{"compound": "InGaZnO₄ with an amorphous structure", "system": "O atom (neighbours Ga at 1.82 Å (which has 4 O), Zn at 1.97 Å (3 O), In at 2.09 Å (5 O); 2.41 Å from the defect) at an O vacancy (charge 0; the missing O was bonded to 1 In, 1 Ga and 1 Zn; nearest metals Zn at 1.7 Å, Ga at 1.7 Å, In at 2.5 Å, Ga at 2.6 Å and In at 2.9 Å), 1 eV broadening, energies calibrated against the measured ZnO peak", "method": "LAK with a full core hole on r2SCAN geometries", "remark": "such values missed their lab check; a learned potential made the glass; includes a lasting rearrangement of the glass", "oxygen K-edge photoabsorption onset (defined by σ reaching 0.25 Mb) [eV]": 531.97, "centroid energy of the O K-edge absorption spectrum between 528 and 548 eV [eV]": 538.50, "O K-edge XAS peak position (1st of 2 peaks) [eV]": 534.7, "O K-edge XAS peak position (peak 2 of 2) [eV]": 545.9}
{"compound": "dehydrated a-SiO₂ (1.4 free OH nm⁻², strained and exposed Si)", "system": "aniline adsorbed, slab cell with a surface area of 1.45 nm²", "method": "optB88-vdW//r2SCAN+rVV10", "remark": "not checked against measurements; one patch of a glass that a learned potential made; the slab has a lower form", "E_ads of the molecule (negative = bound) [eV]": -1.87}